At the PET-OMat-S (machine-learned potential) level, V₄P₂O (P6̄m2) shows a lowest zone-center optical phonon frequency (negative if imaginary) of 109.1 cm⁻¹.

According to PBE+D3(BJ), 2H-WSe₂ (uniaxial strain ∥ [11̄00]: +0.8%) has a lowest zone-center optical phonon frequency (negative if imaginary) of 26.42 cm⁻¹.

At the MACE-MPA-0 (machine-learned potential) level, Nb8AsP7 (C2) shows a lowest zone-center optical phonon frequency (negative if imaginary) of 108.9 cm⁻¹.

At the GGA-PBE level, Zr3Si3N8 (Imm2) shows a lowest zone-center optical phonon frequency (negative if imaginary) of -76.79 cm⁻¹ and an average ε∞ of 7.848.

According to MACE-MPA-0 (machine-learned potential), magnesium cadmium zinc selenide (Mg₆CdZnSe₈) (Cmmm) has a lowest zone-center optical phonon frequency (negative if imaginary) of 41.46 cm⁻¹.

At the AM05 level, an atomically thin sheet of indium selenide (InSe) (biaxially strained in plane by +0.5%) shows a lowest zone-center optical phonon frequency (negative if imaginary) of 35.84 cm⁻¹.

According to r²SCAN, B₄Sb₃P (P4̄3m) has a lowest zone-center optical phonon frequency (negative if imaginary) of 137.8 cm⁻¹.

At the PET-MAD-S 1.6 (machine-learned potential) level, ordered Sc₀.₅In₀.₅N (P4/mmm) (uniaxial strain ∥ [001]: +0.5%) shows a lowest zone-center optical phonon frequency (negative if imaginary) of 169.2 cm⁻¹.

At the MACE-MPA-0 (machine-learned potential) level, Al₃NPAs (P3m1) (+2% isotropic strain within the (0001) plane) shows a lowest zone-center optical phonon frequency (negative if imaginary) of 85.68 cm⁻¹.

At the GGA-PBEsol level, ordered Ga₀.₅Al₀.₅P (R3m) (-3.6% isotropic strain within the (0001) plane) shows a lowest zone-center optical phonon frequency (negative if imaginary) of 65.14 cm⁻¹, an average ε∞ of 9.347, an isotropically averaged refractive index n(λ → ∞) of 3.057 and a signed birefringence (nε − nω) of 0.067.

According to GGA-PBE, ordered AlAs₀.₅Sb₀.₅ (P3m1) has a lowest zone-center optical phonon frequency (negative if imaginary) of 56.30 cm⁻¹.

At the SevenNet-0 (machine-learned potential) level, LaLu₂SbO₆ (R32) shows a lowest zone-center optical phonon frequency (negative if imaginary) of -111.4 cm⁻¹.

At the EAM (force field) level, gamma TiAl (pressure: 3 GPa) shows a lowest zone-center optical phonon frequency (negative if imaginary) of 287.6 cm⁻¹.

According to REBO (force field), an atomically thin sheet of molybdenum sulfide (MoS₂) (biaxially strained in plane by +3.6%) has a lowest zone-center optical phonon frequency (negative if imaginary) of 278.5 cm⁻¹.

At the PET-OMat-S (machine-learned potential) level, lanthanum nickel zinc antimonide (La₂NiZnSb₄) (P4̄m2) shows a lowest zone-center optical phonon frequency (negative if imaginary) of -36.69 cm⁻¹.

According to GGA-PBEsol, pyrite-type CdS2 (Pa-3) (+3% uniaxial strain along [111], other dimensions held) has a lowest zone-center optical phonon frequency (negative if imaginary) of 50.40 cm⁻¹.

At the MACE-MPA-0 (machine-learned potential) level, NbSi₃C₄ (P3m1) shows a lowest zone-center optical phonon frequency (negative if imaginary) of 98.75 cm⁻¹.

At the MACE-MPA-0 (machine-learned potential) level, beryllium germanide (Be₂Ge) (Fm3̄m) (+2.25% isotropic strain within the (110) plane) shows a lowest zone-center optical phonon frequency (negative if imaginary) of 254.8 cm⁻¹.

At the PBE+D3(BJ) level, Sc₂Se₂Te (R3m) (-0.5% isotropic strain within the (0001) plane) shows a lowest zone-center optical phonon frequency (negative if imaginary) of 63.25 cm⁻¹.

At the PET-OMat-S (machine-learned potential) level, ruthenium cobalt iridium silicide (RuCoIrSi₆) (Imm2) shows a lowest zone-center optical phonon frequency (negative if imaginary) of 98.29 cm⁻¹.

According to DFT-LDA, an atomically thin sheet of SnCdSSe (biaxially strained in plane by +1.6%) has a lowest zone-center optical phonon frequency (negative if imaginary) of 62.51 cm⁻¹.

At the rev-vdW-DF2 level, ordered W₀.₅Mo₀.₅S₂ (P6̄m2) (uniaxial strain ∥ [0001]: +0.5%) shows a lowest zone-center optical phonon frequency (negative if imaginary) of 27.52 cm⁻¹.

At the GFN1-xTB (tight binding) level, niobium tungsten molybdenum sulfide (NbWMo₂S₈) (Pmm2) shows a lowest zone-center optical phonon frequency (negative if imaginary) of 19.22 cm⁻¹.

At the PET-OMat-S (machine-learned potential) level, Fe₃Co₂Pt intermetallic (P4/mmm) shows a lowest zone-center optical phonon frequency (negative if imaginary) of 79.44 cm⁻¹.

At the GGA-PBEsol level, hexagonal ZnSe shows a lowest zone-center optical phonon frequency (negative if imaginary) of 53.22 cm⁻¹.

At the GGA-PBE level, CuGaSSe (Cc) (+1.5% biaxial strain in the (001) plane) shows a lowest zone-center optical phonon frequency (negative if imaginary) of 69.15 cm⁻¹.

At the GGA-PBEsol level, an atomically thin sheet of GeBi₂Te₄ (biaxially strained in plane by +1%) shows a lowest zone-center optical phonon frequency (negative if imaginary) of 31.37 cm⁻¹.

According to GGA-PBE, tetragonal YOCl has a lowest zone-center optical phonon frequency (negative if imaginary) of 83.36 cm⁻¹, an average ε∞ of 4.258, an isotropically averaged refractive index n(λ → ∞) of 2.063 and a signed birefringence (nε − nω) of -0.073.

According to PET-OMat-S (machine-learned potential), Ba2TiSnO6 (Fm-3m) (-1.2% biaxial strain in the (001) plane) has a lowest zone-center optical phonon frequency (negative if imaginary) of 118.8 cm⁻¹.

According to r²SCAN, Mg2ZnO3 (P-3m1) (+2% biaxial strain in the (0001) plane) has a lowest zone-center optical phonon frequency (negative if imaginary) of 119.7 cm⁻¹, an average ε∞ of 3.252, an isotropically averaged refractive index n(λ → ∞) of 1.803 and a signed birefringence (nε − nω) of -0.007.

At the SevenNet-0+D3(BJ) (machine-learned potential) level, gallium scandium oxide (GaScO₃) (C2/m) shows a lowest zone-center optical phonon frequency (negative if imaginary) of 87.85 cm⁻¹.

At the GGA-PBEsol level, osmium tin oxide (OsSnO) (Pmn2₁) shows a lowest zone-center optical phonon frequency (negative if imaginary) of 67.98 cm⁻¹.